Computed values

At the PBE0-D3(BJ)/SMD//B3LYP-D4 with no outer waters level, the aqueous equilibrium [Cu(H2PO4)2(H2O)4] + H2PO4⁻ ⇌ [Cu(H2PO4)3(H2O)2]⁻ + 2 H2O (ligand, in any protonation state: phosphate) (remark: the same calculation in ωB97M-V/SMD missed its lab check; the method's mean absolute error on like measurements is 10.0 log units) shows a binding constant expressed as log10 K at 25 °C of 7.6.
At the binary-encounter-Bethe (BEB) theory on G0W0 levels//ωB97X-D3(BJ) level, gaseous Ti(vinyl)4 (name: tetravinyltitanium) (remark: not checked against measurements) shows a total electron impact ionisation cross-section at 70 eV of 26.2 Å², a total electron impact ionisation cross-section at 100 eV of 25.3 Å², a total electron impact ionisation cross-section at 200 eV of 19.8 Å², a total electron impact ionisation cross-section at 500 eV of 11.5 Å² and a total electron impact ionisation cross-section at 1000 eV of 6.95 Å².
According to rev-vdW-DF2, O<sub>2</sub>/Cu(110), clean surface (coverage 0.93 per nm², reacted: split into 2 × O (on Cu), 1 O-O bond opened) (remark: the same calculation in r2SCAN+rVV10 missed its lab check; other products may be lower) has a reactive chemisorption energy, gas-phase reference (negative = exothermic) of -3.61 eV.
According to r2SCAN, c-Ge (Fd-3m) at a substitutional Be doping level of 3.4×10²⁰ cm⁻³ (atomic fraction 0.781%) (non-SOC calculation, ordered array of neutral impurities, host at its undoped r2SCAN lattice constants, conduction band edge defined at L) (remark: not checked against measurements) has a depth of the Fermi level below the VBM (pristine host, same hole density, compensating jellium) of 0.327 eV.
At the LAK on r²SCAN geometries level, a Zn atom (bonded to 5 O; to 4 O without the defect; 3.43 Å from the defect) at an O vacancy with one H 4.0 Å away (charge -1; as H on metal; the missing O was bonded to 2 Ga and 2 Zn; the metals nearest to the vacant site are Ga at 1.3 Å, Zn at 1.8 Å, Zn at 2.0 Å, Zn at 3.1 Å and Ga at 3.6 Å) in non-crystalline In–Ga–Zn oxide with [In]:[Ga]:[Zn] = 1:3:6 (remark: such values missed their lab check; a learned potential made the glass; metals trap two of the electrons, and in HSE06 such forms are almost never as stable as charge +1; includes a lasting rearrangement of the glass) shows a ⁶⁷Zn C_Q of 18.0 MHz.
According to r2SCAN, the CeO<sub>2</sub> (110) surface (Fm-3m) (15.4 Å fluorite-type slab cut with steps, 3.85 × 10.88 Å surface cell, the O at 1.83 Å below the outermost atom) (remark: may depend on the slab's thickness) has a net Bader charge of -1.17 e and a nearest O–Ce separation of 2.285 angstrom.
At the HISS level, interstitial H near the interfaces of Hf<sub>0.5</sub>Zr<sub>0.5</sub>O<sub>2</sub> over SiO<sub>2</sub> on Si(001) (0.6 Å deep in amorphous SiO<sub>2</sub>, measured from interface 2, its first interface with Hf<sub>0.5</sub>Zr<sub>0.5</sub>O<sub>2</sub>, bonded to 1 O when charged +1, to 1 Hf when charged -1) (remark: one site in one model; the H stays a proton, with its electrons on the stack's own atoms; its depth differs with its charge; the same calculation in HSE06 missed its lab check) shows an effective U for charge state 0 of -1.71 eV.
At the PBEsol ΔSCF on r²SCAN+rVV10 geometries level, an O atom (bonded to C and Hf; one of 4 alike) of intact adsorbed Hf(OEt)4 on silanol-terminated SiO<sub>2</sub> (α-cristobalite, (101) face) with 4.9 single ≡Si–OH sites per nm² (adsorbed at an areal density of 0.61/nm²) (remark: not checked against measurements; at best metastable, as a reacted form is lower) shows a core-level O 1s binding-energy shift (relative to O bonded to C and Hf in gaseous Hf(OEt)4, a mean over 4 such atoms) of -0.06 eV.
According to PBEsol, an ordered alloy with Pd substituting for 1 of 16 Ru atoms in Ru (P6<sub>3</sub>/mmc) (charge-neutral Ru<sub>15</sub>Pd cell with P-6m2 symmetry, under [0001] uniaxial tensile stress, remaining stresses zero) (remark: not checked against measurements; earlier instabilities weren't tested; the pure host has one before its peak) has an ideal strength in tension (first peak of the true stress vs. strain curve) of 38.8 GPa, an engineering strain corresponding to the ideal tensile strength of 11.2 % and a Δσ<sub>ideal</sub>/σ<sub>ideal</sub>(pure host) of -18.6 %.
According to LAK on r²SCAN geometries, a Ga atom (bonded to 4 O; 3.82 Å from the defect) at an O vacancy (charge +2; the missing O was bonded to 1 In, 1 Ga and 2 Zn; nearest metals Zn at 1.9 Å, Ga at 2.2 Å, In at 2.6 Å, Zn at 2.7 Å and Zn at 3.0 Å) in underdense amorphous InGaZnO<sub>4</sub> of density 4.75 g/cm³ (remark: such values missed their lab check; a learned potential made the glass; includes a lasting rearrangement of the glass) has a nuclear quadrupole coupling constant C_Q of ⁷¹Ga of -13.4 MHz.
According to rev-vdW-DF2 with spin-orbit coupling, a bilayer of GaSe-type GaInTe2 (Te-Ga-In-Te from the bottom) on GaSe-type GaInTe2 (Te-In-Ga-Te from the bottom) in AbbA BccB stacking (sites lettered from the bottom, anions in capitals) (remark: not checked against measurements) has a V<sub>top</sub> − V<sub>bottom</sub> (mean electrostatic potential at each layer's atoms) of -58.7 mV.
According to HSE06 on r²SCAN geometries, the 102 O atoms in non-crystalline In–Ga–Zn oxide with [In]:[Ga]:[Zn] = 3:2:1 (pristine, quenched model 7) (remark: such values missed their lab check; a learned potential made the glass) has a site-averaged absolute value of C_Q for ¹⁷O (all O sites) of 3.88 MHz, a magnitude of the ¹⁷O quadrupole coupling constant C_Q averaged over the 51 atoms with 3 metal nearest neighbors of 5.03 MHz and a magnitude of the ¹⁷O quadrupole coupling constant C_Q averaged over the 51 atoms with 4 metal nearest neighbors of 2.73 MHz.
According to optB88-vdW//rev-vdW-DF2, OH coadsorbed with acac on Mo(110) (acac preadsorbed at 2.3 nm⁻²) (1.75 nm² cell, acac: acetylacetonate) (remark: the same calculation in rev-vdW-DF2 missed its lab check on clean surfaces; the layer rearranges into a lower form than its reference; the clean surface's cell may differ in width) has an adsorption energy penalty vs. the clean surface (positive = weaker binding) of 0.19 eV.
At the transition-state theory on r²SCAN+rVV10 level, the reaction Te-O + H2O → Te-OH + H-O of one molecule with one Te-O bond in amorphous TeO2 (at one 2.13 Å bond picked for a low transition state, with the attacked Te bonded to 4 O, and the leaving O to 2 Te at an angle of 112° to the bond) (remark: not checked against measurements; a learned potential made the glass; other bonds change too; a higher saddle may lie on the way; no tunnelling or back reaction) shows a log10 per-bond rate (s⁻¹, equilibrated with 1 bar of gas, 400 °C) of 4.3 and a log10 per-bond rate (s⁻¹, equilibrated with 1 bar of gas, 900 °C) of 4.5.
At the PBE0-D3(BJ)//ωB97X-D3(BJ) level, the gas-phase dissociation Cu(acac)(C2Me2) → Cu(C2Me2) + acac (C2Me2: 2-butyne, acac: acetylacetonato) (remark: not checked against measurements) shows a BDE at 0 K of 4.49 eV.
At the G0W0@ωB97X-D3(BJ)//ωB97X-D3(BJ) level, gaseous Rh(NMe2)3 (name: tris(dimethylamido)rhodium) (remark: not checked against measurements) shows an E<sub>B</sub> of occupied level 13 (numbered from the HOMO, degenerate levels grouped) of 19.7 eV, an E<sub>B</sub> of occupied level 14 (numbered from the HOMO, degenerate levels grouped) of 22.5 eV and an E<sub>B</sub> of occupied level 15 (numbered from the HOMO, degenerate levels grouped) of 26.9 eV.
According to rev-vdW-DF2, CO(ads) on HfSi(210) (Si-term., b < c < a) (remark: this method missed its lab check) has an energy of adsorption (negative = exothermic) of -1.43 eV and an energy of formation from CH<sub>4</sub>(g), H<sub>2</sub>O(g) and H<sub>2</sub>(g) of 1.32 eV.
At the TASK level, an In dangling bond (backed by two P and one O) with Si in place of the In near the interface of Al2O3 on In-terminated InP(001) (interface 2: InP(001)/Al<sub>2</sub>O<sub>3</sub>, lower InP face, cation termination, 0.3 Å into InP) (remark: one site in one model; a metastable level in HSE06; a nearby site is lower; a lower state of another sort isn't counted; the same calculation in HSE06 missed its lab check) shows a thermodynamic charge-state transition energy (0/-1) from the valence band top of InP of 1.13 eV.
According to r2SCAN, an Ir substitutional on Ti in Ti<sub>2</sub>N (P4<sub>2</sub>/mnm) has an Ir site moment, m(Ir) of 0 μ_B, a V<sub>rel</sub> of -1.5 Å³ and a nearest Ir–N separation of 2.03 angstrom.
According to HSE06, interstitial O near the interface of amorphous ZrO2 on amorphous Al2O3 (5.3 Å into the amorphous ZrO2 from interface 1, bonded to 3 Zr at charge +2, bonded to 3 Zr at charge -2, Fermi level at the VBM of amorphous ZrO2, against O2 molecules) (remark: one site in one model; the defect moves or rebonds away from this site; not converged with the cell's size; its depth differs with its charge; not checked against measurements) has an E^f (q = +2) of -1.16 eV.
According to PBEsol on rescaled r²SCAN geometries, interstitial P in TiSi<sub>2</sub> (Cmcm) (kick-out configuration with P on the Si site, in equilibrium with 1 bar P2, provided no compound precipitates) (remark: not checked against measurements; the lowest interstitial has a host atom off its site, which may take a high barrier to reach; in the undisturbed crystal it would dissolve less, bind to vacancies more strongly and perhaps move faster) has a log₁₀ c<sub>eq</sub> (dissolved P atoms per host atom, T = 100 °C) of -48.3, a log₁₀ c<sub>eq</sub> (dissolved P atoms per host atom, T = 400 °C) of -28.8 and a log₁₀ c<sub>eq</sub> (dissolved P atoms per host atom, T = 800 °C) of -19.6.
According to r²SCAN-D4/SMD//B3LYP-D4 with no outer waters, the aqueous conversion of [Y(C3H3O4)(H2O)7]²⁺ (square antiprismatic, singlet, ligand bound by 1 carboxyl O, protonated at carboxyl O) to [Y(C3H3O4)(H2O)6]²⁺ (capped octahedral, singlet, ligand bound by 1 carboxyl O, protonated at carboxyl O) (balanced by liquid water; ligand, in any protonation state: malonate) (remark: not checked against measurements) has a standard Gibbs free energy change at 25 °C of 12.7 kJ/mol.
At the r²SCAN on HSE06 geometries level, Ba on Hf's site next to N on O's site in monoclinic HfO2 (P21/c) (charge +2, spin 1/2, on the O site with 3 Hf at a mean 2.08 Å, about C1 symmetry, nucleus: Ba with 9 O at 2.32 to 3.16 Å and 1 N at 2.85 Å, part of the defect, 2.85 Å from the atom with the most spin) shows a quadrupole coupling constant eQV_zz/h of ¹³⁷Ba of 171 MHz and a spin-up minus spin-down electron count in the atom's Voronoi cell of 0.002 electrons.
According to RPBE on r²SCAN geometries, one impact of a neutral 50 eV Kr atom on Si(100)-(2×1):Cl with one Cl per dimer Si atom (along the normal, straight-in line passing 1.91 Å from Si (z = −1.2 Å) and 0.14 Å from Si (z = −2.5 Å), z from the top, slab at 0 K, when the projectile feels its largest force) (remark: not checked against measurements; one trajectory, not a mean) has an E<sub>pot</sub> relative to the resting slab plus the isolated projectile of 18.58 eV.